HSE06+D3 gives hexagonal lutetium manganite (P6_3cm, no. 185) a c33 of 377 GPa, a c44 of 111 GPa and a c66 of 60.1 GPa.